the RPA on the bulk modulus (on r2SCAN's orbitals) gives Zr4BN3 (space group Pm-3m) a bulk modulus by the RPA of 235 GPa.

G₀W₀@HSE06 with spin-orbit coupling predicts that SbAs (space group C2/m) (start: HSE06) has a margin of the class by G0W0 of 0.08 eV, an inversion energy by G0W0 (negative if inverted) of 0.08 eV and a lasting inversion energy by G0W0 of 0.08 eV.

r2SCAN+rVV10 gives Ir3O7 (space group C2/c) a net moment of 0.00 μB per atom.

PBEsol predicts that U4Co4GaAl (space group P4/m) has a volume of 16.3 Å³ per atom.

r2SCAN+U gives CrMo2O6 (space group Pnnm) (remark: without spin-orbit coupling) a calculated band gap of 0.00 eV.

r2SCAN+rVV10 gives Si2CO6 (space group I41/amd) a density of 2.26 g/cm³, an energy above competing phases of 20 meV/atom and a cohesive energy of 6.30 eV/atom.

r2SCAN+rVV10 gives ErH2(BH4) (space group Ibam) (remark: 4f levels left out) a calculated least direct gap of 0.52 eV.

HSE06 predicts that Ag2CdO4 (space group I41/a) has a calculated least direct gap of 2.16 eV and a calculated band gap with spin-orbit coupling of 2.15 eV.

r2SCAN+rVV10 predicts that FeIn2SiSe6 (space group P-4) has a calculated band gap of 0.64 eV.

DD-r2SCANH with spin-orbit coupling predicts that MgAl2Se4 (space group R-3m) has an excess of the least direct gap over the band gap by DD-r2SCANH of 0.00 eV.

HSE06+D3 gives As2O3 (space group P321) a net moment of 0.00 μB per atom.

r²SCAN predicts that hexagonal Mn5Si3 (space group P63/mcm) has a bulk modulus of 147 GPa.